First-principles data

amorphous Mg0.6La0.4O1.2 in contact with GaN was studied in r2SCAN with hybrid band edges (remark: a learned potential made the glass), where its hole injection barrier equals 0.96 eV.
Within r2SCAN with HSE06 band edges, a crystalline Au3Ni gate on amorphous HfO2, interfacial oxygen 4.5 nm⁻² (remark: a learned potential made the glass; doubtful) is found to have a p-type barrier height of 1.638 eV.
Within r2SCAN with hybrid band edges, amorphous Ho0.8Ta0.2O1.7 on GaN (remark: a learned potential made the glass; 4f levels left out) is found to have a hole injection barrier of 0.933 eV.
a crystalline Ti3ZrN4 gate on amorphous ZrO2, interfacial oxygen 7 nm⁻² was studied in r2SCAN with HSE06 band edges (remark: a learned potential made the glass; doubtful), where its p-type barrier height equals 3.06 eV.
Within r2SCAN with HSE06 band edges, a crystalline PtTa gate on amorphous ZrO2, interfacial oxygen 7 nm⁻² (remark: a learned potential made the glass; doubtful) is found to have a p-type barrier height of 3.452 eV.
a crystalline Ag3Nb gate on amorphous Al2O3, interfacial oxygen 4.5 nm⁻² was studied in r2SCAN with HSE06 band edges (remark: a learned potential made the glass; doubtful), where its p-type barrier height equals 3.475 eV.
Within r2SCAN with HSE06 band edges, an Ir3Ti gate on amorphous SiO2 (remark: a learned potential made the glass; doubtful) is found to have a p-type barrier height of 4.788 eV.
amorphous Ga0.8Ti0.2O1.6 in contact with GaN was studied in r2SCAN with hybrid band edges (remark: a learned potential made the glass), where its hole injection barrier equals 0.962 eV.
Within r2SCAN with HSE06 band edges, a Rh gate on amorphous HfO2 (remark: a learned potential made the glass; doubtful) is found to have a p-type barrier height of 3.195 eV.
Within r2SCAN with HSE06 band edges, a crystalline W3ZrN4 gate on amorphous HfO2, interfacial oxygen 2 nm⁻² (remark: a learned potential made the glass; doubtful) is found to have a p-type barrier height of 2.836 eV.
a largely disordered Mg3Hf gate on amorphous Al2O3, interfacial oxygen 7 nm⁻² was studied in r2SCAN with HSE06 band edges (remark: a learned potential made the glass; doubtful), where its p-type barrier height equals 5.10 eV.
Within r2SCAN with HSE06 band edges, a LuTl gate on amorphous ZrO2 (remark: a learned potential made the glass; doubtful) is found to have a p-type barrier height of 4.347 eV.
Within r2SCAN with HSE06 band edges, a crystalline Zr3AlC4 gate on amorphous HfSiO4 (remark: a learned potential made the glass; doubtful) is found to have a p-type barrier height of 4.895 eV.
Within r2SCAN with HSE06 band edges, a crystalline NbTiC2 gate on amorphous Al2O3, interfacial oxygen 4.5 nm⁻² (remark: a learned potential made the glass; doubtful) is found to have a p-type barrier height of 4.407 eV.
TaSi2(0001) (P6422)/Bi2Se3(0001) (R-3m) was studied in r2SCAN+rVV10 with HSE06 band edges (remark: this method failed a lab check: a barrier's change between two metals on one substrate), where its p-type barrier height equals 1.18 eV.
a Pt3Ba gate on amorphous HfO2 was studied in r2SCAN with HSE06 band edges (remark: a learned potential made the glass; doubtful), where its p-type barrier height equals 3.80 eV.
Within r2SCAN with hybrid band edges, amorphous Al0.5Hf0.5O1.5N0.17 in contact with 4H-SiC (remark: a learned potential made the glass) is found to have a hole injection barrier of 1.64 eV.
amorphous B0.8Mg0.2O1.4 in contact with 4H-SiC was studied in r2SCAN with hybrid band edges (remark: a learned potential made the glass), where its hole injection barrier equals 3.521 eV.
amorphous Sc0.6Mg0.4O1.3 in contact with 4H-SiC was studied in r2SCAN with hybrid band edges (remark: a learned potential made the glass), where its hole injection barrier equals 2.221 eV.
a Mo3Au gate on amorphous ZrO2 was studied in r2SCAN with HSE06 band edges (remark: a learned potential made the glass; doubtful), where its p-type barrier height equals 3.676 eV.
HfNi on amorphous HfO2 was studied in r2SCAN with HSE06 band edges (remark: a learned potential made the glass; doubtful), where its p-type barrier height equals 4.382 eV.
Within r2SCAN with HSE06 band edges, a crystalline Ti3Nb gate on amorphous HfO2, interfacial oxygen 4.5 nm⁻² (remark: a learned potential made the glass; doubtful) is found to have a p-type barrier height of 4.203 eV.
Fm-3m NiSi2(110) on R3c BiAlO3(11-20) was studied in r2SCAN+rVV10 with HSE06 band edges (remark: this method failed a lab check: a barrier's change between two metals on one substrate), where its p-type barrier height equals 3.09 eV.
Within r2SCAN with HSE06 band edges, a crystalline Ir gate on amorphous Al2O3, interfacial oxygen 2 nm⁻² (remark: a learned potential made the glass; doubtful) is found to have a p-type barrier height of 2.971 eV.
HfPt on amorphous HfO2 was studied in r2SCAN with HSE06 band edges (remark: a learned potential made the glass; doubtful), where its p-type barrier height equals 4.283 eV.
a crystalline NbN gate on amorphous Al2O3, interfacial oxygen 7 nm⁻² was studied in r2SCAN with HSE06 band edges (remark: a learned potential made the glass; doubtful), where its p-type barrier height equals 2.548 eV.
Within r2SCAN with HSE06 band edges, a crystalline TiZrN2 gate on amorphous Al2O3, interfacial oxygen 4.5 nm⁻² (remark: a learned potential made the glass; doubtful) is found to have a p-type barrier height of 3.387 eV.
Within r2SCAN with HSE06 band edges, a crystalline TiZrC2 gate on amorphous ZrO2, interfacial oxygen 2 nm⁻² (remark: a learned potential made the glass; doubtful) is found to have a p-type barrier height of 4.321 eV.
Within r2SCAN with HSE06 band edges, a Sr3Lu gate on amorphous SiO2 (remark: a learned potential made the glass; doubtful) is found to have a p-type barrier height of 6.275 eV.
Ru on amorphous HfO2 was studied in r2SCAN with HSE06 band edges (remark: a learned potential made the glass; doubtful), where its p-type barrier height equals 3.402 eV.
Be3Cu on amorphous HfO2 was studied in r2SCAN with HSE06 band edges (remark: a learned potential made the glass; doubtful), where its p-type barrier height equals 4.276 eV.
Within r2SCAN with hybrid band edges, amorphous Si0.9Zn0.1O1.9 in contact with GaN (remark: a learned potential made the glass) is found to have a hole injection barrier of 2.558 eV.